Calculated properties

- Sc2GeO5 (C2/c, no. 15): HSE06 theoretical least direct gap 6.21 eV, density 3.98 g/cm³, energy above competing phases -18 meV/atom